r2SCAN+rVV10 run on 180° wall between polar domains on the (101̄0) plane of wurtzite InN, the zigzag inversion boundary IDB*, at -2% biaxial strain across the polar axis (remark: one structure has almost no gap) finished: mean bond length dav of In away from the domain wall = 2.141 angstrom, mean In bond length at the domain wall = 2.134 angstrom, mean In bond length at the transition state for domain-wall motion = 2.119 angstrom